DFT results

r²SCAN ΔSCF on r²SCAN+rVV10 geometries predicts that a surface Hf atom (bonded to 6 O, and to O of the adsorbate; 1.7 Å below the adsorbate-free surface's top heavy atom; one of 3 alike) beside intact adsorbed dicobalt hexacarbonyl tert-butylacetylene on hydroxylated m-HfO₂(-111) slab with 2.3 singly coordinated and 2.3 bridge-bonded OH groups per nm² of surface (adsorbed at a surface density of 0.76 × 10¹⁴ per cm²) (remark: its lab check passed, but had no case like this; its calibration, in a metal, may not carry over; less sure, as electrons probably drifted into a level that the hole pulls down; less sure for a transition metal in a compound) has a binding energy E_b of the hafnium 4f7/2 level with respect to the vacuum level of the surface without adsorbates (calibrated to one measured line) of 21.62 eV.